[r2SCAN meta-GGA] ScZrRuRh [P4mm]: a = 3.248 Å, c-axis lattice parameter = 6.447 Å, theoretical density = 8.307 g cm⁻³, average nearest-neighbor distance = 2.794 Å
[optB86b-vdW] Fr2WOCl5 [I4mm], +3% biaxial strain in the (001) plane (remark: doubtful: the average over energy may be far from the value at the Fermi level itself, and can even change the other way): DOS near EF (about ±0.2 eV) = 0.548 states/eV per atom
[DFT-LDA] Au3Ag2 [C2/m], +2.4% biaxial strain in the (001) plane: calculated band gap = 0.00 eV
[r2SCAN meta-GGA] Ba2LuPO6 [Fm-3m]: atomic volume = 12.6 A^3/atom
[r2SCAN+D3(BJ)] ordered Zn2Sn0.75Ge0.25O4 [Cm]: E_form = -1.64 eV per atom
[r2SCAN meta-GGA] Ca2MgO3 [P-3m1]: ε(0) = 13.7
[GGA-PBEsol] hexagonal LiO [P63/mmc] (remark: doubtful): average lattice thermal conductivity at 300 K = 6.048 W/(m K), c-axis κ_lat at 300 K = 4.917 W/(m K), average lattice thermal conductivity of the isotopically pure crystal at 300 K = 6.104 W/(m K)
[r2SCAN-L] Ba3Ca [P4/mmm], on the lattice of Ba3Sr: avg. Fermi velocity vF = 1.822 10⁵ m/s
[HSE06 hybrid DFT] GaGe2Bi [I-42d]: DOS near EF (about ±0.2 eV) = 0.032 states/eV per atom
[r2SCAN-L] YPdCd4 [F-43m]: E_form = -0.17 eV per atom
[optPBE-vdW] AuIn2Pd2Sb [R-3m]: atomic volume = 21.6 A^3/atom
[rVV10] ordered Ti0.75Zr0.25C [P-6m2], on the lattice of Hf3ZrC4: calculated band gap = 0.00 eV
[PET-OMat-S (machine-learned potential)] RbZnSb [F-43m]: atomic volume = 32.3 A^3/atom
[rMS-RPBEl] ScZn2GaAl [Imm2], on the lattice of LaZn2GaAl: DOS near EF (about ±0.2 eV) = 0.294 states/eV per atom
[GGA-PBEsol] Cs4RbCuO2Te [P4/mmm] (remark: doubtful): orientationally averaged electronic relative permittivity εr,∞ = 3.792, isotropically averaged refractive index n(λ → ∞) = 1.947
[r2SCAN meta-GGA] Ag3TaTe4 [P-43m]: a = 6.447 Å, theoretical density = 6.290 g cm⁻³, average nearest-neighbor distance = 2.715 Å
[SOGGA] Ba2Pb2As2O [I4/mmm]: E_form = -0.92 eV per atom
[r2SCAN meta-GGA] Ga2AlSb3 [C222]: calculated lowest direct band-gap energy E_dir = 0.788 eV
[r2SCAN meta-GGA] ordered In0.25Al0.75Sb [P3m1]: lowest zone-center optical phonon frequency (negative if imaginary) = 34.63 1/cm
[GGA-PBEsol] Au3In4 [R-3m]: atomic volume = 22.0 A^3/atom
[SG4] ordered RbIBr1.5Cl0.5 [R3m]: hole conductivity effective mass (directional harmonic mean) = 1.359 m_0, Hill shear modulus = 3.26 GPa, E_VRH = 8.58 GPa, frequency of the highest optical mode at Γ in the computed cell = 236.6 1/cm, mixing enthalpy with respect to R-3m RbIBr2 and R-3m RbICl2 = 2.163 meV atom⁻¹, Poisson's ratio (Voigt–Reuss–Hill average) = 0.316
[SOGGA] ordered CuAlSe0.5S1.5 [C2], +1% uniaxial strain along [010]: atomic volume = 18.7 A^3/atom
[PBEsol+D3(BJ)] BaMg2S3 [P-3m1]: me* = 0.45 m_0
[GGA-PBEsol] ordered Cd0.5Zn0.5Te [P-4m2]: atomic volume = 30.9 A^3/atom